DFT results

| Formula | Case | Theory | Height of O above the clean surface's top atoms [Å] | Distance from O to the nearest Rh [Å] | Distance from O to the nearest other O of the layer [Å] | Bader charge of O [e] |
|---|---|---|---|---|---|---|
| subsurface O_i below the stepped Rh(211) surface | O coverage 5.6 atoms/nm² (4 per cell), most weakly bound atom at its most stable site 2.15–4.3 Å below the surface, the rest staying adsorbed | rev-vdW-DF2 | -2.95 | 1.91 | 4.19 | -0.81 |